DFT results

The Bᵢ[0] defect in trigonal AlB₇P₆As₂ (space group P3m1) (48-atom cell) was studied in PBEsol, where its density of electronic states g(E) within roughly 0.4 eV on either side of the Fermi level equals 0.122 states/eV per atom.
orthorhombic Zr₆N₂O (space group Pnnm) was studied in HSE06, where its density of electronic states g(E) within roughly 0.4 eV on either side of the Fermi level equals 0.505 states/eV per atom.
Within r2SCAN+SOC, the Cl_P defect (site 2 of 2) in triclinic Y₆P₃TeSe₂ (space group P1̄) (1 in 9) is found to have a density of electronic states g(E) within roughly 0.4 eV on either side of the Fermi level of 0.342 states/eV per atom.
The Y_Sn defect in tetragonal stannous oxide (1 in 16) was studied in r2SCAN+D3(BJ), where its density of electronic states g(E) within roughly 0.4 eV on either side of the Fermi level equals 0.109 states/eV per atom.
The V_Sr[0] defect in tetragonal Sr₂Fe₂OSe₂F₂ (space group I4/mmm) (36-atom cell) was studied in PBEsol, where its density of electronic states g(E) within roughly 0.4 eV on either side of the Fermi level equals 0.572 states/eV per atom, its spin polarisation of the electronic states near the Fermi level equals -10.50 %, its net spin magnetisation per cell equals 27.41 μ_B and its maximum local spin moment equals 3.062 μ_B.
Within HSE06, the V_Nb[0] defect (site 4 of 4) in trigonal Nb₂WAlC₂ (space group P3m1) (48-atom cell) is found to have a density of electronic states g(E) within roughly 0.4 eV on either side of the Fermi level of 0.312 states/eV per atom.
Within HSE06, orthorhombic TaNbPd₄ (space group Cmmm) is found to have a density of electronic states g(E) within roughly 0.4 eV on either side of the Fermi level of 0.367 states/eV per atom and a formation energy referenced to the I4/mmm phases of TaPd₂ and NbPd₂ of -0.806 meV per atom.
Within GAM, orthorhombic TiTaIr₂Co₄ (space group Pmm2) is found to have a density of electronic states g(E) within roughly 0.4 eV on either side of the Fermi level of 1.111 states/eV per atom.
Within PBEsol, Sn substituting for Al in TiCo2Al2 (space group I4/mmm) (1 in 10) is found to have a density of electronic states g(E) within roughly 0.4 eV on either side of the Fermi level of 0.937 states/eV per atom, a spin polarisation of the electronic states near the Fermi level of -29.65 %, a net spin magnetisation per cell of 13.21 μ_B and a maximum local spin moment of 1.349 μ_B.
Within HSE03, tetragonal VWIr₂ (space group P4/mmm) is found to have a density of electronic states g(E) within roughly 0.4 eV on either side of the Fermi level of 0.630 states/eV per atom.
Y substituting for Zr (site 2 of 3) in Zr3TiSb2As2 (space group P3m1) (1 in 12) was studied in r²SCAN, where its density of electronic states g(E) within roughly 0.4 eV on either side of the Fermi level equals 0.400 states/eV per atom.
A neutral La vacancy in LaIrIn4 (space group Pmma) (24-atom cell) was studied in optB88-vdW (remark: doubtful: the average over energy may be far from the value at the Fermi level itself, and can even change the other way), where its density of electronic states g(E) within roughly 0.4 eV on either side of the Fermi level equals 0.321 states/eV per atom.
Within HSE06, I substituting for Te in PdTe2 (space group P-3m1) (8.33% I) is found to have a density of electronic states g(E) within roughly 0.4 eV on either side of the Fermi level of 0.384 states/eV per atom.
Within r2SCAN+SOC, the Pb_In defect (site 3 of 3) in tetragonal Au₂In₃Sb (space group P4̄m2) (16.7% Pb) is found to have a density of electronic states g(E) within roughly 0.4 eV on either side of the Fermi level of 0.348 states/eV per atom.
Within r²SCAN, the As_S defect (site 1 of 3) in monoclinic WSn₃S₅Se₃ (space group Cm) (1 in 10) is found to have a density of electronic states g(E) within roughly 0.4 eV on either side of the Fermi level of 0.268 states/eV per atom.
monoclinic PtAuBi₆ (space group C2/m) was studied in v2-sregTM, where its density of electronic states g(E) within roughly 0.4 eV on either side of the Fermi level equals 0.489 states/eV per atom.
Within BEEF-vdW, the Ni_Au defect (14-fold site) in orthorhombic Mg₂Au₃Ag₃ (space group Immm) (1 in 12) is found to have a density of electronic states g(E) within roughly 0.4 eV on either side of the Fermi level of 0.300 states/eV per atom.
Within vdW-DF-cx, Ni substituting for Al (11-fold site) in ZrPdAl5 (space group P4/mmm) (1 in 20) is found to have a density of electronic states g(E) within roughly 0.4 eV on either side of the Fermi level of 0.326 states/eV per atom.
The Ga_Al defect in tetragonal TaIr₃Al₂ (space group P4/mmm) (1 in 8) was studied in PBEsol, where its density of electronic states g(E) within roughly 0.4 eV on either side of the Fermi level equals 0.300 states/eV per atom.
N substituting for O in Ba2ZrRuO6 (space group I4/mmm) (1 in 18) was studied in r²SCAN, where its density of electronic states g(E) within roughly 0.4 eV on either side of the Fermi level equals 0.211 states/eV per atom, its spin polarisation of the electronic states near the Fermi level equals -80.80 %, its net spin magnetisation per cell equals 7 μ_B and its maximum local spin moment equals 1.329 μ_B.
Within OFR2, trigonal IrAgCu₂Al₄ (space group P3m1) is found to have a density of electronic states g(E) within roughly 0.4 eV on either side of the Fermi level of 0.240 states/eV per atom.
orthorhombic Ta₂Fe₇NiRh₂ (space group Cmm2) (close pair) was studied in HSE06, where its density of electronic states g(E) within roughly 0.4 eV on either side of the Fermi level equals 0.535 states/eV per atom, its spin polarisation of the electronic states near the Fermi level equals -34.37 %, its net spin magnetisation per cell equals 39.59 μ_B and its maximum local spin moment equals 3.040 μ_B.
Within PBEsol, the V_In[0] defect (site 2 of 2) in tetragonal TiPt₁₂In₃ (space group P4/mmm) (32-atom cell) is found to have a density of electronic states g(E) within roughly 0.4 eV on either side of the Fermi level of 0.684 states/eV per atom.
Within PBEsol, hexagonal YbAgBi (space group P6₃mc) (remark: doubtful: the average over energy may be far from the value at the Fermi level itself, and can even change the other way) is found to have a density of electronic states g(E) within roughly 0.4 eV on either side of the Fermi level of 3.314 states/eV per atom.
Within r²SCAN, the V_Ag[0] defect in orthorhombic Ti₂AgAl₃ (space group Amm2) (36-atom cell) is found to have a density of electronic states g(E) within roughly 0.4 eV on either side of the Fermi level of 0.544 states/eV per atom, a spin polarisation of the electronic states near the Fermi level of -7.71 %, a net spin magnetisation per cell of 4.943 μ_B and a maximum local spin moment of 0.636 μ_B.
The Au_Co defect (16-fold site) in cubic ZrCo₅ (space group F4̄3m) (1 in 20) was studied in MN15-L, where its density of electronic states g(E) within roughly 0.4 eV on either side of the Fermi level equals 1.084 states/eV per atom, its spin polarisation of the electronic states near the Fermi level equals -63.12 %, its net spin magnetisation per cell equals 29.67 μ_B and its maximum local spin moment equals 2.141 μ_B.
Within PBEsol, the Fe_Rh[0] defect in tetragonal Fe₂RhAu (space group P4/mmm) (32-atom cell) is found to have a density of electronic states g(E) within roughly 0.4 eV on either side of the Fermi level of 0.855 states/eV per atom, a spin polarisation of the electronic states near the Fermi level of -36.33 %, a net spin magnetisation per cell of 54.17 μ_B and a maximum local spin moment of 2.909 μ_B.
Within OFR2, a vanadium atom occupying a Mo lattice site in tetragonal TiMoAl₄ (space group I4̄m2) (1 in 4) is found to have a density of electronic states g(E) within roughly 0.4 eV on either side of the Fermi level of 0.610 states/eV per atom.
The Y_Sc defect (next to 2 Hf and 10 Sc) in trigonal Sc₇Hf₂ (space group P3̄1m) (14.3% Y) was studied in r2SCAN+rVV10+SOC, where its density of electronic states g(E) within roughly 0.4 eV on either side of the Fermi level equals 1.457 states/eV per atom.
The Si_Cu defect in B2 PdCu (space group Pm3̄m) (25% Si) was studied in r2SCAN-L, where its density of electronic states g(E) within roughly 0.4 eV on either side of the Fermi level equals 0.389 states/eV per atom.
Within r²SCAN, rhombohedral Nb₃N₂ (space group R3̄c) is found to have a density of electronic states g(E) within roughly 0.4 eV on either side of the Fermi level of 0.428 states/eV per atom.
Within BEEF-vdW, the V_Cr[0] defect in cubic CrNi₇ (space group Fm3̄m) (32-atom cell) is found to have a density of electronic states g(E) within roughly 0.4 eV on either side of the Fermi level of 1.459 states/eV per atom, a spin polarisation of the electronic states near the Fermi level of -23.69 %, a net spin magnetisation per cell of 19.28 μ_B and a maximum local spin moment of 1.938 μ_B.